According to r²SCAN+rVV10, Cd4Se3S (space group Pmn21) has a conduction-band effective mass of 0.12 m_0. At the r²SCAN level, AgRhO3 (space group R-3) shows a density of states at the Fermi level of 0.57 per eV per atom.